Calculated properties

Q: What does HSE06 give for Cl on O's site next to Si on Zr's site in monoclinic ZrO2 (P21/c)?
A: The metastable E_c − ε(+1/0) is 0.28 eV.